| Crystal | Symmetry | Case | Functional | Remark | Result |
|---|---|---|---|---|---|
| tetragonal lanthanum copper oxyselenide | P4/nmm | under biaxial strain of +2% in the (001) plane | DFT (PBEsol) | - | lowest optical-branch frequency at the BZ center (negative for an imaginary mode) 34.40 cm^-1; direction-averaged optical dielectric constant 8.421; isotropically averaged refractive index n(λ → ∞) 2.902 |
| monoclinic IrPd3GeSi3 | Pm | - | SevenNet-0 (machine-learned potential) | - | lowest optical-branch frequency at the BZ center (negative for an imaginary mode) 62.37 cm^-1 |
| trigonal Al3P2As | P-3m1 | - | PET-OMAD-S (machine-learned potential) | - | lowest optical-branch frequency at the BZ center (negative for an imaginary mode) 96.25 cm^-1 |
| trigonal ZrSiC2 | P3m1 | - | PET-MAD-S 1.6 (machine-learned potential) | - | lowest optical-branch frequency at the BZ center (negative for an imaginary mode) 78.49 cm^-1 |
| Li2GeO3 | Cmc21 | -0.5% biaxial strain in the (010) plane | DFT (PBE) | - | lowest optical-branch frequency at the BZ center (negative for an imaginary mode) 150.2 cm^-1 |
| CaB6 | Pm-3m | - | r2SCAN meta-GGA | doubtful: differences from other cells or methods may come from unequal k-meshes, smearings or other settings | lowest optical-branch frequency at the BZ center (negative for an imaginary mode) 134.2 cm^-1 |
| orthorhombic GeSi7 | Cmm2 | - | PET-OMAD-S (machine-learned potential) | - | lowest optical-branch frequency at the BZ center (negative for an imaginary mode) 92.50 cm^-1 |
| AgAl | Fd-3m | - | MACE-MPA-0 (machine-learned potential) | - | lowest optical-branch frequency at the BZ center (negative for an imaginary mode) 108.6 cm^-1 |